Calculated properties

A complex of F incorporated on the O sublattice and Ti incorporated on the Zr sublattice in monoclinic ZrO2 (charge -1, spin 1, on the O site with 3 Zr at a mean 2.09 Å, about C1 symmetry, nucleus: Ti with 6 O at 2.14 to 2.29 Å and 1 F at 2.20 Å, part of the defect and with the most spin) was studied in DD-PBE0 on HSE06 geometries, where its N↑ − N↓ in the atom's Voronoi cell equals 1.566 electrons.
O3 on MeCp-covered Ir(211) (MeCp coverage 1.6 nm⁻²) (cell cross-section 1.82 nm^2) was studied in RPBE//rev-vdW-DF2 (remark: the same calculation in rev-vdW-DF2 missed its lab check on clean surfaces; includes a transfer of charge that depends on the cell, and is probably overstated; an adsorbed state may be short-lived; only a state on top of the layer, and a chemisorbed one may have been missed; it may split as it lands), where its ΔE_ads (negative for stable adsorption) equals -0.47 eV.
Within transition-state theory on r2SCAN+rVV10, an isolated Zn adatom at the B-type step (triangular microfacet) on Ag(111) (remark: this method missed its lab check on barriers; a lower route may have been missed) is found to have a step-down hop rate per path at 25 °C of 1.2e+09 s⁻¹, a step-down hop rate per path at 100 °C of 5.4e+09 s⁻¹, a step-down hop rate per path at 250 °C of 3e+10 s⁻¹ and a step-down hop rate per path at 400 °C of 7.6e+10 s⁻¹.
Within rev-vdW-DF2, a C2H5 overlayer on the Al/Cu-terminated θ-CuAl2(101) surface (cell cross-section 1.41 nm^2) (remark: not checked against measurements) is found to have an average formation energy per adsorbate with respect to CH4 and H2 gases, 7.1 adsorbates/nm² of 1.29 eV.
The reaction O-H* + Si(OMe)4 + NH3 → O-Si(OMe)3* + MeOH + NH3 (first ligand exchange) on α-cristobalite SiO2(101) slab with 4.9 single Si–OH groups per square nanometer of surface (slab area 1.63 nm² per cell) was studied in r2SCAN+rVV10, where its product bond length r(Si–O) for the newly formed bond equals 1.62 Å.
Within LAK ΔSCF on r2SCAN geometries, an In atom (with a share of the trapped electrons; neighbours O at 2.18, 2.24, 2.25 and 2.36 Å; nearest metal In at 3.08 Å; 1.6 Å from the defect) at an O vacancy holding one H (charge -1; as H on metal; the missing O was bonded to 2 In and 2 Ga; nearest metals In at 1.6 Å, In at 2.0 Å, Ga at 2.2 Å, Ga at 3.0 Å and Ga at 3.3 Å) in non-crystalline In-Ga oxide of metal composition In:Ga = 2:1 (remark: not checked against measurements; a learned potential made the glass; it may ionize in a larger cell; metals trap two of the electrons, and in HSE06 such forms are almost never as stable as charge +1; includes a lasting rearrangement of the glass; without the cell's charged background, about 0.2 eV higher per unit of positive charge) is found to have an In 3d core-level shift (CLS) from the mean In binding energy in the pristine film of -0.76 eV.
Within DFT-r2SCAN, a Zn atom (bonded to 4 O; 3.51 Å from the defect) at an O vacancy holding one H (charge +1; as H on metal; the missing O was bonded to 1 Ga and 3 Zn; nearest metals Ga at 1.8 Å, Zn at 2.1 Å, Zn at 2.6 Å, Zn at 2.8 Å and Ga at 3.2 Å) in non-crystalline Ga-Zn oxide of metal composition Ga:Zn = 1:5 (remark: not checked against measurements; a learned potential made the glass; without the cell's charged background, about 0.2 eV higher per unit of positive charge; with the core hole its sign may differ) is found to have an initial-state ΔBE(Zn 1s) vs. the Zn mean in the defect-free film of 0.22 eV and an initial-state chemical shift of the Zn 1s XPS binding energy from the same atom's defect-free value of 0.30 eV.
Within HSE06 ΔSCF on r2SCAN+rVV10 geometries, a surface Hf atom (bonded to 6 O, and to N of the adsorbate; 1.2 Å below the adsorbate-free surface's top heavy atom) beside intact adsorbed NF3 on hydroxylated monoclinic HfO2(001), with 7.6 bridging OH per nm² (coverage 0.95 per nm²) (remark: its lab check passed, but had no case like this; at best metastable, as a reacted form is lower; less sure for a transition metal in a compound) is found to have a Hf 4f7/2 binding energy shift relative to the substrate peak of 0.04 eV.
Zn_Hf near the a-HfO2/a-InGa3Zn2O8 interface (interface 1, depth 1.0 Å into a-HfO2, 5 oxygen neighbors) was studied in TASK (remark: one site in one model; the glass itself may hold the carrier; involves a charge at which the stack's own anions bond to each other; not converged with the cell's size; the same calculation in HSE06 missed its lab check), where its trap energy E_T − E_V for the 0/-2 transition, with respect to the a-InGa3Zn2O8 valence band equals 0.99 eV.
Within DFT-HSE06, C on N's site with added H near the interface of pseudomorphic Al0.25Ga0.75N on GaN(0001) (4.2 Å into the GaN from interface 1, the Ga face, (0001), of GaN against Al0.25Ga0.75N) (remark: one site in one model; the passivant doesn't stay bonded at the defect) is found to have a net magnetic moment (spin only) in charge state +1 of 1 μB and a peak single-atom spin from Hirshfeld population analysis, on C, in the +1 charge state of 0.41 μB.
An interstitial W atom in rutile MgF2 [P4_2/mnm] was studied in DFT-HSE06, where its distance between W and its nearest neighbor F in the +5 charge state equals 1.88 Å, its distance between W and its nearest neighbor F in the +4 charge state equals 1.95 Å, its distance between W and its nearest neighbor F in the +3 charge state equals 2.01 Å, its distance between W and its nearest neighbor F in the +2 charge state equals 2.08 Å, its distance between W and its nearest neighbor F in the +1 charge state equals 2.15 Å and its distance between W and its nearest neighbor F in the 0 charge state equals 2.11 Å.
Within DFT-r2SCAN, an O atom (bonded to 2 Ga and 1 Zn; 1.74 Å from the defect) at interstitial H (charge -1; as a hydroxyl; nearest metals Zn at 2.4 Å, Zn at 2.5 Å, Ga at 2.6 Å, Ga at 2.7 Å and Zn at 2.7 Å) in non-crystalline Ga-Zn oxide of metal composition Ga:Zn = 1:1 (remark: such values missed their lab check; a learned potential made the glass; metals trap two of the electrons; includes a lasting rearrangement of the glass; the sign means little, as η is near 1) is found to have a ¹⁷O C_Q of -4.46 MHz and an electric field gradient asymmetry parameter of 0.91.
SiC [F-43m] (uniaxial deformation normal to the (100) planes, Poisson effect suppressed) was studied in HSE06 on r2SCAN geometries (remark: past the first instability in r2SCAN; on a coarse k-mesh that may miss the band edges), where its energy gap E_g at the strain of maximum r2SCAN stress equals 0.14 eV.
the intermediate in the aqueous cleavage of the Si-O bond of Si(SiH3)3-OH (a cluster model of silicon) by acid hydrolysis with H3O⁺ (3 further explicit waters, etchant at 1 mol/L, associative path; at this point: adduct) was studied in ωB97M-V/SMD//B3LYP-D4, where its WBI(Si–O_leaving) equals 0.27, its IAO-derived charge of the silicon center equals 0.37 e and its partial charge on the leaving oxygen from intrinsic atomic orbital analysis equals -0.72 e.
A complex of Be incorporated on the B sublattice and a missing N atom in zinc-blende BN (charge 0, atom: B with 3 N at 1.53 Å, 1.6 Å from the defect) was studied in HSE06 ΔSCF on r2SCAN geometries (remark: such values missed their lab check, which had only other elements), where its B 1s XPS chemical shift relative to the defect-free host equals -0.26 eV.
the reaction CH2C* → CHC* + H* on Al/Cu-terminated η2-CuAl(001) (axes b < c < a) was studied in harmonic transition-state theory on rev-vdW-DF2 (remark: this method missed its lab check on barriers), where its log10 of the forward rate coefficient in s⁻¹ at 200 °C equals 3.1, its log10 of the forward rate coefficient in s⁻¹ at 300 °C equals 4.8, its log10 of the forward rate coefficient in s⁻¹ at 400 °C equals 6.0 and its 300 °C reverse rate constant per site at unit coverages, log10(k/s⁻¹) equals 7.9.
Rh in place of one Si atom in the top plane of the Si-terminated NbSi2(10-12) surface (Rh relaxes off the site) was studied in BEEF-vdW on rescaled rev-vdW-DF2 geometries (remark: the same calculation in rev-vdW-DF2 missed its lab check on pure metals; metastable, as the impurity lies lower away from the site), where its E_sub (Rh replacing Si, solid Rh and Si as references) equals 0.91 eV and its segregation energy relative to the equivalent site 4.1 Å below the surface (negative if this site is favored) equals -0.48 eV.
A Ga atom (neighbours O at 1.89, 1.92, 1.92 and 1.98 Å; H at 1.75 Å; nearest metal Ga at 2.98 Å; 1.75 Å from the defect) at interstitial H (charge -1; as H on metal; nearest metals Ga at 1.7 Å, In at 1.8 Å, Zn at 3.0 Å, In at 3.0 Å and Zn at 3.1 Å) in a-InGaZnO (In:Ga:Zn = 2:1:2) was studied in DFT-r2SCAN (remark: not checked against measurements; a learned potential made the glass; usually not the lowest form at this charge; includes a lasting rearrangement of the glass; without the cell's charged background, about 0.2 eV higher per unit of positive charge; with the core hole its sign may differ), where its initial-state ΔBE(Ga 1s) vs. the Ga mean in the defect-free film equals 0.13 eV and its initial-state chemical shift of the Ga 1s XPS binding energy from the same atom's defect-free value equals 0.19 eV.
Within ωB97M-V/SMD//B3LYP-D4 with 12 explicit outer waters plus a DLPNO-CCSD(T) correction found without them, [Ir(H2O)6]³⁺ + C3H4N2 ⇌ [Ir(C3H4N2)(H2O)5]³⁺ + H2O in water (ligand, in any protonation state: imidazole) (remark: the same calculation in ωB97M-V/SMD missed its lab check; the method's mean absolute error on like measurements is 2.3 log units; a structure keeps a stray imaginary mode) is found to have a log K for binding at 25 °C of 13.4.
Within HSE06 ΔSCF on r2SCAN geometries, a Ga atom (neighbours O at 1.85, 1.87, 1.87 and 1.90 Å; nearest metal Ga at 2.97 Å; 2.41 Å from the defect) at interstitial H (charge +1; as a hydroxyl; nearest metals Ga at 2.4 Å, Ga at 2.7 Å, Ga at 3.1 Å, Ga at 3.3 Å and Ga at 3.3 Å) in amorphous-phase Ga2O3 (remark: not checked against measurements; a learned potential made the glass; without the cell's charged background, about 0.2 eV higher per unit of positive charge) is found to have a Ga 2p core-level shift (CLS) from the mean Ga binding energy in the pristine film of 0.72 eV.
Within HISS, low-density amorphous InGaZnO4 (mass density 5.53 g/cm³) containing an Cl_i defect (remark: a learned potential made the glass; not checked against measurements; a lower hop is often missed; one hop doesn't show how mobile it is) is found to have a standard deviation over sites of the lowest single-hop barrier for Cl migration, charge -1 of 0.35 eV.
Within PBEsol ΔSCF on r2SCAN+rVV10 geometries, a C atom (in C4CrO4; bonded to O and Cr, and to Rh of the surface; C-O 1.17 Å, C-Cr 2.02 Å, C-surface Rh 2.03 Å) of reacted Cr(CO)6 (split into C4CrO4 (on Rh) and 2 × CO (on Rh)) on clean Rh(111) (surface concentration Γ = 1.01 nm⁻²) (remark: its lab check passed, but had no case like this; other products may be lower) is found to have an E_B(C 1s) (E_F = 0, calibrated to one experimental line) of 285.18 eV.
the redox couple [VOF2(H2O)3] + H⁺ + e⁻ ⇌ [VF2(OH)(H2O)3] (aq) was studied in ωB97M-V/C-PCM//B3LYP-D4 with no outer waters (remark: the same calculation in ωB97M-V/SMD missed its lab check), where its E°_red (vs. SHE) equals 0.53 V.
Within DFT-r2SCAN, a complex of Bi on a lattice site and Si on a lattice site in alpha-Ge (at the measured lattice, charge +1, C3v symmetry, local vibrational mode: the 2nd highest of 2, mainly a stretch of Bi-Si) is found to have a change in harmonic wavenumber when the defect's silicon-28 atom is replaced by silicon-30 of -9.8 1/cm.